NiSr₃ [Cmcm] | r2SCAN+rVV10 | bare plasma frequency ωpl 1.97 eV | √⟨v_F²⟩ 3.33 ×10⁵ m/s | λ × ρ0 45.1 ×10⁻¹⁶ Ω m² | min. plasma freq. 1.54 eV | largest principal plasma frequency 2.28 eV | ρ × λ (best axis) 35.4 ×10⁻¹⁶ Ω m²
CoPt₃Y₄ [Pmm2] | r²SCAN | bare plasma frequency ωpl 3.39 eV | √⟨v_F²⟩ 3.66 ×10⁵ m/s | λ × ρ0 18.1 ×10⁻¹⁶ Ω m² | min. plasma freq. 2.48 eV | largest principal plasma frequency 4.03 eV | ρ × λ (best axis) 13.6 ×10⁻¹⁶ Ω m²
C₄Ni₁₃Tb₄ [Cmmm] | r²SCAN | bare plasma frequency ωpl 2.06 eV | √⟨v_F²⟩ 2.02 ×10⁵ m/s | λ × ρ0 26.2 ×10⁻¹⁶ Ω m² | min. plasma freq. 1.84 eV | largest principal plasma frequency 2.18 eV | ρ × λ (best axis) 24.3 ×10⁻¹⁶ Ω m²
Sc6Ni2Al [Immm] | r²SCAN | bare plasma frequency ωpl 1.48 eV | √⟨v_F²⟩ 1.43 ×10⁵ m/s | λ × ρ0 36.0 ×10⁻¹⁶ Ω m² | min. plasma freq. 1.22 eV | largest principal plasma frequency 1.84 eV | ρ × λ (best axis) 25.2 ×10⁻¹⁶ Ω m²
Ba₆Co₂N₆O [R3̄] | r²SCAN | bare plasma frequency ωpl 0.78 eV | √⟨v_F²⟩ 1.26 ×10⁵ m/s | λ × ρ0 111 ×10⁻¹⁶ Ω m² | min. plasma freq. 0.45 eV | largest principal plasma frequency 0.89 eV | ρ × λ (best axis) 86.5 ×10⁻¹⁶ Ω m²
Pd₇Sc [Fm3̄m] | r²SCAN | bare plasma frequency ωpl 4.71 eV | √⟨v_F²⟩ 3.79 ×10⁵ m/s | λ × ρ0 10.3 ×10⁻¹⁶ Ω m²
Ga₃NiY₂ [Pmm2] | r²SCAN | bare plasma frequency ωpl 4.30 eV | √⟨v_F²⟩ 5.22 ×10⁵ m/s | λ × ρ0 15.1 ×10⁻¹⁶ Ω m² | min. plasma freq. 2.48 eV | largest principal plasma frequency 6.16 eV | ρ × λ (best axis) 7.73 ×10⁻¹⁶ Ω m²
SrHg3 [P63/mmc] | r²SCAN | bare plasma frequency ωpl 5.12 eV | √⟨v_F²⟩ 7.35 ×10⁵ m/s | λ × ρ0 14.5 ×10⁻¹⁶ Ω m² | min. plasma freq. 4.90 eV | largest principal plasma frequency 5.54 eV | ρ × λ (best axis) 12.4 ×10⁻¹⁶ Ω m²
Fe₂Mn [I4₁/amd] | r²SCAN | bare plasma frequency ωpl 2.43 eV | √⟨v_F²⟩ 2.82 ×10⁵ m/s | λ × ρ0 31.3 ×10⁻¹⁶ Ω m² | min. plasma freq. 1.49 eV | largest principal plasma frequency 2.78 eV | ρ × λ (best axis) 24.0 ×10⁻¹⁶ Ω m²
LaPd₂Sn₂ [C2/m] | r²SCAN | bare plasma frequency ωpl 4.91 eV | √⟨v_F²⟩ 6.48 ×10⁵ m/s | λ × ρ0 14.3 ×10⁻¹⁶ Ω m² | min. plasma freq. 4.63 eV | largest principal plasma frequency 5.38 eV | ρ × λ (best axis) 12.1 ×10⁻¹⁶ Ω m²
CaBi3S6 [P21/m] | r2SCAN+rVV10 | bare plasma frequency ωpl 1.09 eV | √⟨v_F²⟩ 1.99 ×10⁵ m/s | λ × ρ0 88.4 ×10⁻¹⁶ Ω m² | min. plasma freq. 0.56 eV | largest principal plasma frequency 1.56 eV | ρ × λ (best axis) 45.4 ×10⁻¹⁶ Ω m²
Pd₃Pt₄Ru [I4/mmm] | r²SCAN | bare plasma frequency ωpl 3.72 eV | √⟨v_F²⟩ 2.36 ×10⁵ m/s | λ × ρ0 9.89 ×10⁻¹⁶ Ω m² | min. plasma freq. 3.55 eV | largest principal plasma frequency 3.80 eV | ρ × λ (best axis) 9.61 ×10⁻¹⁶ Ω m²
Hf₄NbZn₅ [P4/mmm] | r²SCAN | bare plasma frequency ωpl 1.94 eV | √⟨v_F²⟩ 3.52 ×10⁵ m/s | λ × ρ0 49.8 ×10⁻¹⁶ Ω m² | min. plasma freq. 1.89 eV | largest principal plasma frequency 2.03 eV | ρ × λ (best axis) 48.1 ×10⁻¹⁶ Ω m²
Mo₂Nb₃Rh [Cmmm] | r²SCAN | bare plasma frequency ωpl 3.37 eV | √⟨v_F²⟩ 3.69 ×10⁵ m/s | λ × ρ0 18.2 ×10⁻¹⁶ Ω m² | min. plasma freq. 3.10 eV | largest principal plasma frequency 3.60 eV | ρ × λ (best axis) 16.7 ×10⁻¹⁶ Ω m²
HfZrCu6 [R-3] | r²SCAN | bare plasma frequency ωpl 3.75 eV | √⟨v_F²⟩ 3.29 ×10⁵ m/s | λ × ρ0 13.2 ×10⁻¹⁶ Ω m² | min. plasma freq. 3.51 eV | largest principal plasma frequency 4.18 eV | ρ × λ (best axis) 11.1 ×10⁻¹⁶ Ω m²
Tl2Pu2Br7 [Cmmm] | r2SCAN+U | bare plasma frequency ωpl 0.31 eV | √⟨v_F²⟩ 0.38 ×10⁵ m/s | λ × ρ0 221 ×10⁻¹⁶ Ω m² | min. plasma freq. 0.06 eV | largest principal plasma frequency 0.48 eV | ρ × λ (best axis) 103 ×10⁻¹⁶ Ω m²
La2Rh4Ge3P [P-4m2] | r²SCAN | bare plasma frequency ωpl 3.75 eV | √⟨v_F²⟩ 4.64 ×10⁵ m/s | λ × ρ0 17.2 ×10⁻¹⁶ Ω m² | min. plasma freq. 2.73 eV | largest principal plasma frequency 4.17 eV | ρ × λ (best axis) 13.5 ×10⁻¹⁶ Ω m²
B₂Ir₅Sc₂Si [P4/mbm] | r²SCAN | bare plasma frequency ωpl 3.26 eV | √⟨v_F²⟩ 4.72 ×10⁵ m/s | λ × ρ0 22.9 ×10⁻¹⁶ Ω m² | min. plasma freq. 1.91 eV | largest principal plasma frequency 4.96 eV | ρ × λ (best axis) 9.84 ×10⁻¹⁶ Ω m²
Ga₂LaRhRu [I4̄m2] | r²SCAN | bare plasma frequency ωpl 2.50 eV | √⟨v_F²⟩ 3.50 ×10⁵ m/s | λ × ρ0 30.9 ×10⁻¹⁶ Ω m² | min. plasma freq. 2.36 eV | largest principal plasma frequency 2.75 eV | ρ × λ (best axis) 24.2 ×10⁻¹⁶ Ω m²
Al₃CoGe₂Y₃ [P6̄2m] | r²SCAN | bare plasma frequency ωpl 2.76 eV | √⟨v_F²⟩ 4.57 ×10⁵ m/s | λ × ρ0 30.5 ×10⁻¹⁶ Ω m² | min. plasma freq. 2.56 eV | largest principal plasma frequency 3.13 eV | ρ × λ (best axis) 23.0 ×10⁻¹⁶ Ω m²
Cr₂PdSe₄ [Fd3̄m] | r²SCAN | bare plasma frequency ωpl 2.66 eV | √⟨v_F²⟩ 3.53 ×10⁵ m/s | λ × ρ0 27.2 ×10⁻¹⁶ Ω m² | current spin polarization -26 %
Rh14IrPt [Amm2] | r²SCAN | bare plasma frequency ωpl 6.60 eV | √⟨v_F²⟩ 4.16 ×10⁵ m/s | λ × ρ0 5.23 ×10⁻¹⁶ Ω m² | min. plasma freq. 6.36 eV | largest principal plasma frequency 6.73 eV | ρ × λ (best axis) 5.11 ×10⁻¹⁶ Ω m²
Au₃Mg₄Sr₂Zn [P4̄m2] | r²SCAN | bare plasma frequency ωpl 4.69 eV | √⟨v_F²⟩ 6.49 ×10⁵ m/s | λ × ρ0 15.8 ×10⁻¹⁶ Ω m² | min. plasma freq. 3.64 eV | largest principal plasma frequency 5.14 eV | ρ × λ (best axis) 13.3 ×10⁻¹⁶ Ω m²
BPPd₆Sr₂ [R3̄m] | r²SCAN | bare plasma frequency ωpl 2.87 eV | √⟨v_F²⟩ 3.49 ×10⁵ m/s | λ × ρ0 22.7 ×10⁻¹⁶ Ω m² | min. plasma freq. 2.67 eV | largest principal plasma frequency 3.23 eV | ρ × λ (best axis) 18.0 ×10⁻¹⁶ Ω m²